Calculated properties

At the TM level, Hf4AgCu intermetallic (P4/mmm, tetragonal) shows a volume of 19.1 Å³/atom.
At the DFT-PBEsol level, In2LuAlSe5S (P1) shows a longitudinal speed of sound in a polycrystal of 4.187 km/s, a transverse speed of sound in a polycrystal of 2.103 km/s and an elastic Debye temperature of 244.4 K.
According to DFT-PBEsol, TiIrPdCu intermetallic (F-43m, cubic) has a computed band gap of 0.00 eV.
At the DD-RSH-CAM+SOC level, the rubidium silver gold sulfide RbAg2AuS2 (C2/m, monoclinic) (under biaxial strain of +0.8% in the (010) plane) shows a computed band gap of 3.27 eV.
According to DFT (LDA), the indium oxide InO (I4/mmm, tetragonal) (under biaxial strain of +1% in the (001) plane) has a volume of 17.8 Å³/atom.
At the r²SCAN+rVV10 level, Zr2Hf3Ir intermetallic (R-3m, rhombohedral) shows a volume of 21.0 Å³/atom.
At the rMS-RPBEl level, In3YSb2S6 (Cm) shows a hole mass (harmonic mean over directions) of 0.757 m_e.
At the DFT-PBEsol level, the magnesium platinum oxide Mg2PtO4 (Cmmm, orthorhombic) shows a hole mass (harmonic mean over directions) of 1.601 m_e, a shear modulus (Hill average) of 67.81 GPa, a Young's modulus (Hill average) of 170.0 GPa, a Poisson's ratio (Hill average) of 0.254 and a longitudinal speed of sound in a polycrystal of 5.585 km/s.